Ag2CdSiSTe3 in Cm, Cm order with 50% unlike pairs by CAM-B3LYP => computed band gap 4.04 eV
Hg2SSe3Zn2 in P3m1, No. 156, ε_biax = +0.8% in the (0001) plane by HSE06 => computed band gap 0.81 eV
ordered In0.4Al0.6N in C2/m, No. 12, ε_biax = -1% in the (001) plane by PET-MAD-S 1.6+D3(BJ) (machine-learned potential) => volume 9.8 Å³/atom
Ti2AlC MAX phase in P63/mmc, -3% uniaxial strain along [1-100] by SevenNet-0 (machine-learned potential) => volume 13.8 Å³/atom